Simulation summary

am-InGaZnO4, Ga atom (bonded to 4 O; 3.69 Å from the defect) at an O vacancy (charge +2; the missing O was bonded to 1 In, 1 Ga and 1 Zn; nearest metals Zn at 2.0 Å, Ga at 2.3 Å, In at 2.5 Å, Ga at 3.1 Å and Ga at 3.3 Å) by r2SCAN (remark: not checked against measurements; a learned potential made the glass; without the cell's charged background, about 0.2 eV higher per unit of positive charge; with the core hole its sign may differ) => initial-state Ga 1s core-level binding energy shift relative to the Ga average in the defect-free film 0.42 eV, Ga 1s binding energy shift without final-state effects, relative to the same atom in the absence of the defect 0.09 eV